According to PBE, anatase titanium dioxide (remark: doubtful: it includes the strain energy of another functional's geometry) has an E − E(C2/m) of 4.46 meV atom⁻¹. At the PBE level, bcc bismuth (remark: doubtful: it includes the strain energy of another functional's geometry) shows an E − E(C2/m) of 79.71 meV atom⁻¹. According to PBE, tantalum pentoxide (Pmmn) (remark: doubtful: it includes the strain energy of another functional's geometry) has an E − E(C2/m) of -24.94 meV atom⁻¹. According to r²SCAN, AlSn (Pm-3m) (remark: doubtful: it includes the strain energy of another functional's geometry) has an E − E(C2/m) of 112.5 meV atom⁻¹. At the PBE level, HfNb (R-3m) (remark: doubtful: it includes the strain energy of another functional's geometry) shows an E − E(C2/m) of 32.92 meV atom⁻¹. At the SevenNet-l3i5 (machine-learned potential) level, B20 cobalt monogermanide (P2<sub>1</sub>3) shows an E − E(C2/m) of 18.43 meV atom⁻¹. At the LDA level, selenium (P3<sub>1</sub>21) shows an E − E(C2/m) of -78.49 meV atom⁻¹. According to SCAN, bismuth monoiodide (Pm-3m) (remark: doubtful: it includes the strain energy of another functional's geometry) has an E − E(C2/m) of 645.2 meV atom⁻¹. At the vdW-DF level, Al2O3 (R3m) shows an E − E(C2/m) of 85.29 meV atom⁻¹. According to BLYP, rhombohedral double perovskite Ba<sub>2</sub>BiTaO<sub>6</sub> has an E − E(C2/m) of 0.96 meV atom⁻¹. At the PBEsol level, NiFe (R-3m) (remark: doubtful: it includes the strain energy of another functional's geometry) shows an E − E(C2/m) of 29.80 meV atom⁻¹. At the EAM (force field) level, B2 TiCu shows an E − E(C2/m) of -148.3 meV atom⁻¹. According to r²SCAN, diamond cubic Si (Fd-3m) (remark: doubtful: it includes the strain energy of another functional's geometry) has an E − E(C2/m) of -81.17 meV atom⁻¹. At the MACE-MPA-0 (machine-learned potential) level, NaIn (Pm-3m) shows an E − E(C2/m) of 20.06 meV atom⁻¹. According to MACE-MPA-0+D3(BJ) (machine-learned potential), ordered Hf<sub>0.5</sub>Zr<sub>0.5</sub>O<sub>2</sub> (Cmmm) has an E − E(C2/m) of -3.74 meV atom⁻¹. At the PBE+D3 level, orthorhombic perovskite cadmium metastannate (remark: doubtful: it includes the strain energy of another functional's geometry) shows an E − E(C2/m) of -58.95 meV atom⁻¹. At the PBE level, corundum-type gallium oxide shows an E − E(C2/m) of 30.47 meV atom⁻¹. At the PBE level, ferroelectric LiNbO3 (R3c) (started as Cc) (remark: doubtful: it includes the strain energy of another functional's geometry) shows an E − E(C2/m) of -46.12 meV atom⁻¹. At the r²SCAN level, rutile HfO2 (P42/mnm) shows an E − E(C2/m) of -44.01 meV atom⁻¹. At the PBEsol level, AlCu (R-3m) (remark: doubtful: it includes the strain energy of another functional's geometry) shows an E − E(C2/m) of 113.6 meV atom⁻¹. At the rev-vdW-DF2 level, cubic barium bismuthate (Fm-3m) (remark: doubtful: it includes the strain energy of another functional's geometry) shows an E − E(C2/m) of 31.21 meV atom⁻¹. At the PET-OMat-S (machine-learned potential) level, BiFeO3 (R3c) (remark: not the ground state) shows an E − E(C2/m) of -18.29 meV atom⁻¹. According to MACE-MPA-0 (machine-learned potential), TiO (P-6m2) has an E − E(C2/m) of 129.2 meV atom⁻¹. At the LDA level, geikielite (magnesium titanate) (R-3) shows an E − E(C2/m) of -107.1 meV atom⁻¹. At the r²SCAN+D4 level, ordered Mg<sub>0.5</sub>Zn<sub>0.5</sub>O (P3m1) shows an E − E(C2/m) of 20.17 meV atom⁻¹. According to PET-OMat-S+D3(BJ) (machine-learned potential), bridgmanite (MgSiO3) (Pnma) has an E − E(C2/m) of -57.93 meV atom⁻¹. According to EAM (force field), B2 CoFe (Pm-3m) has an E − E(C2/m) of 7.40 meV atom⁻¹. According to rev-vdW-DF2, CoCu (Pm-3m) (remark: doubtful: it includes the strain energy of another functional's geometry) has an E − E(C2/m) of 132.8 meV atom⁻¹. According to PBE, ordered Mg<sub>0.75</sub>Zn<sub>0.25</sub>O (P4/mmm) has an E − E(C2/m) of 2.51 meV atom⁻¹. According to PET-OMAD-S (machine-learned potential), TiNbN<sub>2</sub> (P4/mmm) has an E − E(C2/m) of 20.49 meV atom⁻¹. According to LAK, D022 titanium trialuminide (remark: doubtful: it includes the strain energy of another functional's geometry) has an E − E(C2/m) of -274.7 meV atom⁻¹. According to EAM (force field), MgAg<sub>2</sub> (Cmcm) has an E − E(C2/m) of 7.68 meV atom⁻¹.